Calculated properties

1. Al5Au2Ca in No. 71: r2SCAN Ca 3d PDOS at EF (states/eV/Ca atom) 0.21, Au 5d PDOS at EF (states/eV/Au atom) 0.073, Al 3p PDOS at EF (states/eV/Al atom) 0.28
2. Pt5Rh4Mn4 in No. 87: r2SCAN Mn 3d PDOS at EF (states/eV/Mn atom) 0.33, Rh 4d PDOS at EF (states/eV/Rh atom) 1.34, Pt 5d PDOS at EF (states/eV/Pt atom) 0.62
3. Sc4PS3 in No. 221: r2SCAN Sc 3d PDOS at EF (states/eV/Sc atom) 0.77, P 3p PDOS at EF (states/eV/P atom) 0.089, S 3p PDOS at EF (states/eV/S atom) 0.058
4. Cr4MnCuSe8 in No. 216: r2SCAN Cu 3d PDOS at EF (states/eV/Cu atom) 0.36, Mn 3d PDOS at EF (states/eV/Mn atom) 0.13, Cr 3d PDOS at EF (states/eV/Cr atom) 0.17, Se 4p PDOS at EF (states/eV/Se atom) 0.30
5. BaAuAl in P213: r2SCAN Ba 5d PDOS at EF (states/eV/Ba atom) 0.29, Au 5d PDOS at EF (states/eV/Au atom) 0.028, Al 3p PDOS at EF (states/eV/Al atom) 0.26
6. Pt3Pd2W in No. 65: r2SCAN W 5d PDOS at EF (states/eV/W atom) 1.00, Pd 4d PDOS at EF (states/eV/Pd atom) 0.42, Pt 5d PDOS at EF (states/eV/Pt atom) 0.41
7. Cu3Ni12Cr in No. 123: r2SCAN Cr 3d PDOS at EF (states/eV/Cr atom) 1.19, Ni 3d PDOS at EF (states/eV/Ni atom) 0.87, Cu 3d PDOS at EF (states/eV/Cu atom) 0.23
8. RhLa4Ge3 in No. 25: r2SCAN La 5d PDOS at EF (states/eV/La atom) 0.76, La 4f PDOS at EF (states/eV/La atom) 0.092, Rh 4d PDOS at EF (states/eV/Rh atom) 0.27, Ge 4s PDOS at EF (states/eV/Ge atom) 0.033, Ge 4p PDOS at EF (states/eV/Ge atom) 0.36
9. Mn4Zn5Ga2 in P2/m: r2SCAN Mn 3d PDOS at EF (states/eV/Mn atom) 0.75, Zn 3d PDOS at EF (states/eV/Zn atom) 0.011, Ga 4s PDOS at EF (states/eV/Ga atom) 0.050, Ga 4p PDOS at EF (states/eV/Ga atom) 0.26
10. AlCu4Mn in No. 65: r2SCAN Mn 3d PDOS at EF (states/eV/Mn atom) 0.31, Cu 3d PDOS at EF (states/eV/Cu atom) 0.073, Al 3p PDOS at EF (states/eV/Al atom) 0.35
11. Y2FeCo3 in P63/mmc: r2SCAN Y 4d PDOS at EF (states/eV/Y atom) 0.42, Fe 3d PDOS at EF (states/eV/Fe atom) 0.41, Co 3d PDOS at EF (states/eV/Co atom) 1.09
12. La2CuAuAl6 in P4mm: r2SCAN La 5d PDOS at EF (states/eV/La atom) 0.43, La 4f PDOS at EF (states/eV/La atom) 0.054, Cu 3d PDOS at EF (states/eV/Cu atom) 0.053, Au 5d PDOS at EF (states/eV/Au atom) 0.051, Al 3p PDOS at EF (states/eV/Al atom) 0.18